When thermal AB-cycle ALD of Ti5Si3 (A = Ti(CH3)Cl3, B = SiH2I2) on Si/Ti-terminated Ti5Si3(0001) (doses: 10 Pa for 2 s then 100 Pa for 10 s, with 5 s purges) is calculated with a mean-field microkinetic model on optB88-vdW//rev-vdW-DF2 (worse than guessing on published processes) (remark: this model missed its lab check; growth from the precursor alone may be false; the model has no sink for the precursor's carbon, so any that stays limits growth; saturation is unsure, as dense layers rebuild the surface; etching, with solid C favoured; that may be false, as this functional puts deposition too far uphill; the amount may depend on the film's assumed reach; etching may be this functional's error), the net number of Si atoms deposited per unit area per cycle at 400 °C is -5.6 atoms/nm² and the net number of Ti atoms deposited per unit area per cycle at 400 °C is -9.4 atoms/nm². We ran a mean-field microkinetic model on rev-vdW-DF2 (worse than guessing on published processes) on plasma-free ALD of ZrSi2 on the Si-terminated (021) face of ZrSi2 (axes ordered c < a < b) with sequential ZrBr4, SiHCl3 and H2 pulses (doses: 10 Pa for 2 s then 100 Pa for 10 s then 100 Pa for 10 s, with 5 s purges) (remark: this model missed its lab check; some by-products' volatility is assumed; saturation is unsure, as dense layers rebuild the surface; no growth of ZrSi2, with solid ZrCl3 favoured; that may be false, as this functional puts deposition too far uphill) and found that its net number of Si atoms deposited per unit area per cycle at 200 °C is -0.036 atoms/nm² and its net number of Zr atoms deposited per unit area per cycle at 200 °C is 0.00 atoms/nm². When thermal ALD of TiSi2 on Si-terminated C49-TiSi2(021) (axes a < c < b) from Ti(N(CH3)2)3Cp, then SiH4, then H2 (doses: 10 Pa for 2 s then 100 Pa for 10 s then 100 Pa for 10 s, with 5 s purges) is calculated with a mean-field microkinetic model on RPBE//rev-vdW-DF2 (worse than guessing on published processes) (remark: this model missed its lab check; the model has no sink for the precursor's carbon, so any that stays limits growth; no growth of TiSi2; that may be false, as this functional puts deposition too far uphill), the net number of Si atoms deposited per unit area per cycle at 100 °C is 0.00 atoms/nm², the net number of Ti atoms deposited per unit area per cycle at 100 °C is 0.00 atoms/nm², the net number of Si atoms deposited per unit area per cycle at 200 °C is 0.00 atoms/nm², the net number of Ti atoms deposited per unit area per cycle at 200 °C is 0.00 atoms/nm², the net number of Si atoms deposited per unit area per cycle at 300 °C is 0.017 atoms/nm² and the net number of Ti atoms deposited per unit area per cycle at 300 °C is 0.00 atoms/nm².